Simulation summary

- MoOCl4 + N2H4 → MoO(NH2NH)Cl3 + HCl TS (protolysis, gas phase), singlet path: ωB97X-D3(BJ) bond-forming H···Cl distance 1.49 Å, BO_Mayer(H–Cl) of the forming bond 0.60
- methylated amorphous SiO2 (a model of SiOCH), with 2.8 Si-CH3 and 1.4 OH per nm², reaction Ru(tmm)(CO)3 → Ru(tmm)(CO)2* + CO (Ru(tmm)(CO)3 = tricarbonyl(trimethylenemethane)ruthenium) at a full inhibitor layer of butyl(dimethylamino)dimethylsilane (bound by SiMe2(nBu)(NMe2) + H* → SiC6H15* + C2H7N; 0.7 per nm²), 1.45 nm² cell, gas at 10 Pa: transition-state theory on optB88-vdW//r2SCAN+rVV10 (remark: not checked against measurements; from a constrained structure, not a true saddle; one patch of a glass that a learned potential made; the slab may have a lower form; with estimated vibrations) k_B T² d ln k/dT for the reaction from the adsorbed state at 250 °C 1.86 eV, log k (base 10, k in s⁻¹) for the surface reaction from the adsorbed state at 250 °C -4.9, log10 of the back-reaction rate constant in s⁻¹ at 250 °C 12.8, log10 of the reactive sticking probability at 250 °C -16.8
- interstitial N2 in a-InGaZnO with In:Ga:Zn = 3:1:2, at a site beside a void where it rests at charge 0 as an N2 molecule, with N bonded to Zn at 2.48 Å, and N bonded to no metal, Fermi level at the conduction band minimum, against N2 gas: HISS (remark: a learned potential made the glass; not checked against measurements; without dispersion; one site in one model; includes a lasting rearrangement of the glass) formation energy in charge state 0 1.77 eV
- F–Sb pair (neutral atoms, isolated), lowest electronic state found, relative to the separate atoms: scalar-relativistic r2SCAN (remark: not checked against measurements) E_int at R = 0.2 Å 8429.5 eV, E_int at R = 0.25 Å 5188.8 eV, E_int at R = 0.3 Å 3413.5 eV, E_int at R = 0.35 Å 2377.5 eV, E_int at R = 0.4 Å 1712.7 eV, E_int at R = 0.45 Å 1246.4 eV
- gas-phase dissociative ionization e⁻ + SiBr(OMe) → SiBr + OCH3⁺ (rearranged) + 2 e⁻: ωB97M-V//ωB97X-D3(BJ) (remark: not checked against measurements) thermochemical threshold at 0 K 11.96 eV
- amorphous InGaZnO4, O atom (neighbours Ga at 1.84 Å (which has 4 O), Zn at 1.99 Å (4 O), In at 2.16 Å (5 O); 2.35 Å from the defect) at an O vacancy holding one H (charge +1; as H on metal; the missing O was bonded to 1 In, 1 Ga and 2 Zn; nearest metals Zn at 2.1 Å, Ga at 2.1 Å, In at 2.1 Å, Zn at 2.3 Å and Zn at 3.3 Å): HSE06 ΔSCF on r2SCAN geometries (remark: not checked against measurements; a learned potential made the glass; without the cell's charged background, about 0.2 eV higher per unit of positive charge) O 1s core-level binding energy shift relative to the O average in the defect-free film 0.09 eV
- hydroxylated anatase TiO2(001), with 4.7 terminal OH per nm², etch step HBr(g) → Br (on 1 Ti) + H (on 1 O) (HBr splitting its H-Br bond, starting over Ti and O), 1.28 nm² cell: rev-vdW-DF2//r2SCAN+rVV10 (remark: not checked against measurements) adsorption energy before reaction (negative if bound) -0.22 eV, reaction energy from the separated reactants to the product -0.37 eV
- Al3Ni5 (Cmmm), 0.2 at.% excess Al, with the a axis shorter than b: PBEsol + transition-state theory with r2SCAN vibrations (remark: the same calculation in r2SCAN missed its lab check on diffusion in compounds; a lower path may exist) diffusion activation energy Q of Ni along [100] for net transport, not tracer diffusion, at 300 °C 2.24 eV, log10 of the mass-transport (non-tracer) diffusion coefficient of Ni along the a axis in cm²/s at 100 °C -32.7, log10 of the mass-transport (non-tracer) diffusion coefficient of Ni along the a axis in cm²/s at 300 °C -22.1, log10 of the mass-transport (non-tracer) diffusion coefficient of Ni along the a axis in cm²/s at 400 °C -19.2